Calculated properties

formula, symmetry, case, functional, remark, result
GaN (gallium nitride), "P6₃mc, No. 186", "periodically ordered alloy containing 1 Sc_Ga per 4 Ga lattice sites, wurtzite phase, neutral P3m1 Ga₃ScN₄ cell with complete (0001) layers of Sc, sheared on the (101̄0) plane in the [1̄21̄0] direction, remaining stresses relaxed to zero", GGA-PBEsol, "a metastable form, as the cell has a lower one with no load", true shear stress τ at γ = 1.4% 1.26 GPa; true shear stress τ at γ = 3.5% 3.12 GPa; true shear stress τ at γ = 7% 6.02 GPa; true shear stress τ at γ = 10.5% 8.55 GPa; true shear stress τ at γ = 14% 10.6 GPa; true shear stress τ at γ = 17.5% 12.0 GPa
2H-tungsten disulfide, "P6₃/mmc, No. 194", "Nb_{W}-Hᵢ pair, 2H polytype, at the measured lattice, charge 0, C2v symmetry, local vibrational mode: the 3rd highest of 5", GGA-PBEsol, -, mode frequency (harmonic) 646 cm⁻¹
"Mg-substituted ZnS in the layered hexagonal phase, kept flat, with Mg at 41.7% cation-site occupancy", -, "zero stress, one Zn₂₈Mg₂₀S₄₈ special quasirandom structure (SQS)", HSE06 on r2SCAN+rVV10 geometries, this method missed its lab check, theoretical energy band gap (counting any defect levels) 2.81 eV
clean (001) face of ZrO₂ in the monoclinic phase, -, "etch step *OH + *OH → *O + H2O(g) (H2O forming from OH and a neighbouring OH; once the site has reacted with 2 HF), 1.07 nm² slab model", r2SCAN+rVV10, "not checked against measurements; the initial surface may have a lower form; the surface is metastable, as it has a lower form", reaction energy to separated products 2.32 eV; energy change to the adsorbed products prior to desorption 1.00 eV
O-deficient site (V_O) with added N close to the a-Al₂O₃/a-InGaZnO₄ interface, -, 5.1 Å from interface 2 on the amorphous Al₂O₃ side, TASK, one site in one model; a metastable level in HSE06; the defect moves or rebonds away from this site; a nearby site is lower; a lower state of another sort isn't counted; includes a wider rearrangement of the stack; an unsure charge correction; the same calculation in HSE06 missed its lab check, thermodynamic charge-state transition energy (+4/+3) measured from the valence band top of amorphous InGaZnO₄ 2.32 eV
CuI* → Cu* + I* on θ-CuAl₂(001) (Al-terminated) with 3.4 CH₃CH(CH₂)CH₃/nm² preadsorbed, -, lateral cell area: 1.46 nm², rev-vdW-DF2, the surface itself rearranges; DFT didn't follow the whole path, stretched Cu-I bond length in the TS geometry (bond breaking) 2.56 Å; modulus of the imaginary harmonic frequency of the transition structure on a rigid slab 20 cm⁻¹; net QTAIM charge on the adsorbate in the transition state -0.97 e; ZPVE correction to the forward barrier height -0.01 eV
substitutional Al at the Ti site of the Σ5 (210)[001] CSL symmetric tilt boundary in rock-salt TiN, -, A = 0.80 nm² per solute, RPBE, not checked against measurements, "Rice-Wang ΔW_sep per solute, most favorable free-surface site on either side of the fracture (< 0 embrittling) 0.09 eV"
α-cristobalite SiO₂(101) with 4.9 Q³ silanols/nm², -, "C atom (in a molecule with no bond to the surface; bonded to 2 H and 2 C; one of 2 alike) of intact adsorbed BuSH, θ = 0.61 nm⁻²", r2SCAN ΔSCF on r2SCAN+rVV10 geometries, not checked against measurements, "core-level C 1s binding-energy shift (relative to C bonded to 2 H and 2 C in gaseous BuSH, the lower in binding energy of 2 such) -0.43 eV; initial-state part of the C 1s shift (relative to C bonded to 2 H and 2 C in gaseous BuSH, the lower in binding energy of 2 such) 0.17 eV; final-state (screening) part of the C 1s shift (relative to C bonded to 2 H and 2 C in gaseous BuSH, the lower in binding energy of 2 such) -0.60 eV"
clean Ir(111) single-crystal surface, -, "ordered monolayer of the carboxylic acid C7H6O2 (R-COOH → RCOO* + ½ H2, R = phenyl), packing density 4.49 molecules/nm², 2 per supercell", optB88-vdW on rev-vdW-DF2 geometries, this kind of calculation missed its lab check; such changes were mostly too negative; noisy by about 0.05 eV, work function shift ΔΦ on coating -2.29 eV
W(001)/o-Hf₀.₅Zr₀.₅O₂/W(001) heterostructure with excess O at an areal density of 6.0 nm⁻², -, "W atom (bonded to 1 N at 1.93 Å, 1 O at 2.03 Å and 6 W at 2.57 to 3.47 Å; bonded to the added N; in the electrode's outer plane that the polarization points towards) at N on O's site (in the electrode's outer plane that the polarization points towards) in a stack", LAK ΔSCF on r2SCAN geometries, "atoms' shifts narrowly missed their lab check; one small model of the interface; the stack has a lower, rebuilt form; includes a wider rearrangement of the stack; atoms move off their sites", W 4f CLS vs. the same atom with the defect absent -0.18 eV
C₂H₆* → 2 CH₃* on Al-terminated Ni₂Al₃(101̄1), -, -, optB88-vdW//rev-vdW-DF2, the same calculation in rev-vdW-DF2 missed its lab check, activation energy (Ea) relative to the adsorbed reactant state 2.20 eV; transition-state energy referenced to the vapor-phase reactant 1.93 eV
H₃O⁺-mediated Si–O bond hydrolysis in SiF₃–OSiH₃ (SiO₂ cluster model) in aqueous solution, -, "no further explicit waters, etchant at 1 mol/L, associative path", ωB97M-V/SMD//B3LYP-D4, this method missed its lab check; the change with temperature is unreliable; with so few waters the barrier may be far off, Gibbs free energy barrier at 80 °C (largest rise from the reactants or any preceding minimum) 117.0 kJ mol⁻¹; log10 of the reaction rate per bond in 1/s from the Eyring equation at 80 °C with 1 M etchant -4.4; Gibbs free energy barrier at 160 °C (largest rise from the reactants or any preceding minimum) 127.1 kJ mol⁻¹; log10 of the reaction rate per bond in 1/s from the Eyring equation at 160 °C with 1 M etchant -2.4
HfZrO4, Pc, "Ag on Hf's site, net spin 0 μB at charge -1 and 1 μB at charge -2", HISS, the host also self-traps holes; such values missed their lab check, emission linewidth at 0 K for hole capture by the -2 charge state 0.55 eV
Dy₂O₃ (dysprosium oxide), "Ia3̄, No. 206", Se_{O} defect, DD-RSH-CAM, a charge may not be stable; the host's gap may be too wide; 4f levels left out, E(-1/-2) - E_VBM 6.66 eV; E_CBM - E(-1/-2) 0.06 eV
CoSi₂ (cobalt disilicide), "Fm3̄m, No. 225", Re_{Co} defect, optB86b-vdW on r2SCAN geometries, not checked against measurements, heat of solution of rhenium (references: bulk Re and bulk Co) 2.45 eV
amorphous oxide with a metal composition of In:Ga:Zn = 2:1:2, -, "O atom (bonded to 3 In and 1 Ga; 3.36 Å from the defect) at an O vacancy holding one H (charge -1; as H on metal; the missing O was bonded to 2 In and 1 Ga; nearest metals Ga at 1.6 Å, In at 1.6 Å, In at 2.8 Å, Ga at 3.2 Å and Zn at 3.5 Å)", LAK on r2SCAN geometries, "such values missed their lab check; a learned potential made the glass; it may ionize in a larger cell; metals trap two of the electrons, and in HSE06 such forms are almost never as stable as charge +1", ¹⁷O quadrupolar coupling constant C_Q 2.95 MHz